Calculated properties

Compound & System & Method & Remark & Result \\
\hline
(501)[010] symmetric tilt grain boundary in θ-CuAl2 & - & RPBE & not checked against measurements & GBE (grain boundary energy) 0.391 J m⁻² \\
indium gallium oxide (amorphous, 3 In per 1 Ga) & O atom (bonded to 3 In and 1 Ga; 2.79 Å from the defect) at interstitial H (charge -1; as H on metal; nearest metals In at 1.8 Å, In at 2.2 Å, In at 2.5 Å, In at 3.0 Å and In at 3.1 Å) & DFT (r2SCAN) & such values missed their lab check; a learned potential made the glass; usually not the lowest form at this charge & nuclear quadrupole coupling constant C_Q of ¹⁷O 2.67 MHz; quadrupolar asymmetry 0.72 \\